{"formula": "Zr3CP", "sg": "Cmcm", "xc": "r2SCAN meta-GGA", "average DOS within approximately ±0.2 eV of the Fermi level [states/eV per atom]": 0.389, "shear modulus (VRH average) [GPa]": 104.8, "E_VRH [GPa]": 259.7, "Poisson's ratio (Voigt–Reuss–Hill average)": 0.239, "polycrystalline P-wave velocity [km/s]": 6.957, "aggregate shear-wave velocity VS [km/s]": 4.074}
{"formula": "In2B4PSb5", "sg": "P3m1", "case": "-1.5% biaxial strain in the (0001) plane", "xc": "r2SCAN+rVV10", "computed bandgap energy [eV]": 0.00}